First-principles data

Compound, Space group, Case, Theory, Remark, Result
hexagonal cobalt metal (Co), "P6_3/mmc, No. 194", "brittle cleavage along a (0001) sheet of Cd solutes occupying Co lattice sites, 4.78 Cd atoms/nm² (1 per 4 primitive surface cells), charge-neutral supercell, cleaved between atomic layers 1.98 Å apart", r2SCAN on rescaled PBEsol geometries, not checked against measurements, "change in the rigid work of separation per Cd atom (from the pure crystal's) -1.11 eV; peak traction (in rigid separation, estimated at PBEsol's peak opening) 28.2 GPa; relative change in the peak traction (from the pure crystal's, estimated at PBEsol's peak opening) -18.7 %"
Cu, Fm-3m, "cleavage through a sheet of Cd on Cu sites in the (111) plane, 4.52 Cd per nm² or 1 per 4 primitive cells of the plane, neutral cell, cut between atomic planes 2.06 Å apart", RPBE on rescaled r2SCAN geometries, not checked against measurements, "change in the rigid work of separation per Cd atom (from the pure crystal's) -0.54 eV; peak traction (in rigid separation, estimated at r2SCAN's peak opening) 14.7 GPa; relative change in the peak traction (from the pure crystal's, estimated at r2SCAN's peak opening) -15.3 %"